DFT results

## Sc2ZrP3 (Pnma)
DFT (r2SCAN) results
average net Bader charge per Sc atom: 1.68 e
average net Bader charge per Zr atom: 1.83 e
average net Bader charge per P atom: -1.73 e

## Ba2FeMgO6 (Fm-3m, cubic)
r2SCAN+U results
average net Bader charge per Ba atom: 1.58 e
average net Bader charge per Mg atom: 1.77 e
average net Bader charge per Fe atom: 1.99 e
average net Bader charge per O atom: -1.15 e

## C14H18BrNOS (P2_1, monoclinic)
r2SCAN+rVV10 results
average net Bader charge per C atom: 0.11 e
average net Bader charge per H atom: 0.06 e
average net Bader charge per O atom: -1.25 e
average net Bader charge per N atom: -1.31 e
average net Bader charge per S atom: -0.01 e
average net Bader charge per Br atom: -0.08 e

## CaMg5 (F-43m, cubic)
DFT (r2SCAN) results
average net Bader charge per Ca atom: 1.26 e

## SrGe3S4 (Pm)
DFT (r2SCAN) results
average net Bader charge per Sr atom: 1.51 e
average net Bader charge per Ge atom: 0.82 e
average net Bader charge per S atom: -0.99 e

## Al2Pd4Y3 (C2/m, monoclinic)
DFT (r2SCAN) results
average net Bader charge per Y atom: 1.69 e
average net Bader charge per Pd atom: -1.86 e
average net Bader charge per Al atom: 1.17 e

## La3Pd3Te4 (I-43d, cubic)
r2SCAN+rVV10 results
average net Bader charge per La atom: 1.60 e
average net Bader charge per Pd atom: -0.64 e
average net Bader charge per Te atom: -0.72 e

## Ba2Se4Si (Ama2, orthorhombic)
r2SCAN+rVV10 results
average net Bader charge per Ba atom: 1.47 e
average net Bader charge per Si atom: 2.21 e
average net Bader charge per Se atom: -1.29 e

## HfPdSi (Pnma)
DFT (r2SCAN) results
average net Bader charge per Hf atom: 1.64 e
average net Bader charge per Pd atom: -0.97 e
average net Bader charge per Si atom: -0.68 e

## La7Sr (Immm, orthorhombic)
DFT (r2SCAN) results
average net Bader charge per Sr atom: 0.98 e
average net Bader charge per La atom: -0.14 e

## C13H11N3O2 (Cc)
r2SCAN+rVV10 results
average net Bader charge per C atom: 0.09 e
average net Bader charge per H atom: 0.11 e
average net Bader charge per O atom: -0.54 e
average net Bader charge per N atom: -0.46 e

## La3NiAl (P42/mnm)
DFT (r2SCAN) results
average net Bader charge per La atom: 0.71 e
average net Bader charge per Ni atom: -1.21 e
average net Bader charge per Al atom: -0.92 e

## PdH2I8 (P-1)
r2SCAN+rVV10 results
average net Bader charge per Pd atom: 0.21 e
average net Bader charge per H atom: -0.01 e
average net Bader charge per I atom: -0.02 e

## F9NiRb3Zn2 (P-3m1, trigonal)
r2SCAN+U results
average net Bader charge per Rb atom: 0.90 e
average net Bader charge per Zn atom: 1.52 e
average net Bader charge per Ni atom: 1.49 e
average net Bader charge per F atom: -0.80 e

## β-tin monoselenide
r2SCAN+rVV10 results
average net Bader charge per Sn atom: 0.91 e
average net Bader charge per Se atom: -0.91 e

## alfredopetrovite (Al2(SeO3)3·6H2O)
r2SCAN+rVV10 results
average net Bader charge per Al atom: 2.61 e
average net Bader charge per H atom: 0.66 e
average net Bader charge per Se atom: 2.11 e
average net Bader charge per O atom: -1.30 e

## C3H7KN8O4 (P-1, triclinic)
r2SCAN+rVV10 results
average net Bader charge per K atom: 0.88 e
average net Bader charge per C atom: 1.38 e
average net Bader charge per O atom: -1.11 e
average net Bader charge per N atom: -0.56 e
average net Bader charge per H atom: 0.56 e

## C14H12Cl2O2 (P-1)
r2SCAN+rVV10 results
average net Bader charge per C atom: 0.15 e
average net Bader charge per H atom: 0.07 e
average net Bader charge per O atom: -1.17 e
average net Bader charge per Cl atom: -0.28 e

## Ni2P2Sr (P4/nmm, tetragonal)
DFT (r2SCAN) results
average net Bader charge per Sr atom: 1.36 e
average net Bader charge per Ni atom: 0.02 e
average net Bader charge per P atom: -0.70 e

## Cl2F6Re (Pc, monoclinic)
r2SCAN+rVV10 results
average net Bader charge per Re atom: 3.26 e
average net Bader charge per Cl atom: 0.03 e
average net Bader charge per F atom: -0.55 e

## Mg2Pd5Sb2 (P4/mmm, tetragonal)
DFT (r2SCAN) results
average net Bader charge per Mg atom: 1.59 e
average net Bader charge per Pd atom: -0.53 e
average net Bader charge per Sb atom: -0.26 e

## La5Te6 (C2/m, monoclinic)
r2SCAN+rVV10 results
average net Bader charge per La atom: 1.59 e
average net Bader charge per Te atom: -1.33 e

## Ag2LaSc3 (P4/mmm, tetragonal)
DFT (r2SCAN) results
average net Bader charge per La atom: -0.22 e
average net Bader charge per Sc atom: 1.20 e
average net Bader charge per Ag atom: -1.68 e

## I8In3K (C2/m, monoclinic)
r2SCAN+rVV10 results
average net Bader charge per K atom: 0.86 e
average net Bader charge per In atom: 1.00 e
average net Bader charge per I atom: -0.48 e

## CuMnNbS4 (Imma, orthorhombic)
DFT (r2SCAN) results
average net Bader charge per Cu atom: 0.63 e
average net Bader charge per Mn atom: 1.31 e
average net Bader charge per Nb atom: 1.95 e
average net Bader charge per S atom: -0.97 e

## Zr2FeNi3 (R-3m)
DFT (r2SCAN) results
average net Bader charge per Zr atom: 1.37 e
average net Bader charge per Fe atom: -0.30 e
average net Bader charge per Ni atom: -0.82 e

## C6H5AsN2S2 (P-1)
r2SCAN+rVV10 results
average net Bader charge per C atom: -0.10 e
average net Bader charge per H atom: 0.07 e
average net Bader charge per As atom: 1.07 e
average net Bader charge per N atom: -1.45 e
average net Bader charge per S atom: 1.05 e

## AsAu2P2 (C2/m, monoclinic)
DFT (r2SCAN) results
average net Bader charge per Au atom: -0.08 e
average net Bader charge per As atom: 0.20 e
average net Bader charge per P atom: -0.01 e

## AsHfZr (Pnma, orthorhombic)
DFT (r2SCAN) results
average net Bader charge per Hf atom: 0.69 e
average net Bader charge per Zr atom: 1.14 e
average net Bader charge per As atom: -1.83 e

## Ag2YZn2 (C2/m, monoclinic)
DFT (r2SCAN) results
average net Bader charge per Y atom: 1.67 e
average net Bader charge per Ag atom: -0.66 e
average net Bader charge per Zn atom: -0.18 e

## Na2SrTe4Th (P2/m, monoclinic)
r2SCAN+rVV10 results
average net Bader charge per Na atom: 0.86 e
average net Bader charge per Sr atom: 1.46 e
average net Bader charge per Th atom: 2.08 e
average net Bader charge per Te atom: -1.31 e

## InIrSc2 (P4/mmm, tetragonal)
DFT (r2SCAN) results
average net Bader charge per Sc atom: 1.51 e
average net Bader charge per Ir atom: -1.96 e
average net Bader charge per In atom: -1.06 e